{"compound": "Σ7 (0001) twist grain boundary in hcp Ti", "method": "DFT-r2SCAN", "remark": "not checked against measurements", "Griffith work of fracture of the perfect crystal on the boundary planes [J/m2]": 3.95}